DFT results

a slab model of the monoclinic ZrO$_{2}$ (010) surface (P21/c, free-standing, 6 cation layers) (with 2 HF taken up on each face per 27 Å² cell) was studied in HSE06 on r²SCAN+rVV10 geometries (remark: not checked against measurements; sensitive to the arrangement of H; the k-mesh can miss a band edge), where its EA (bulk band edge, mean of both faces) equals 3.16 eV.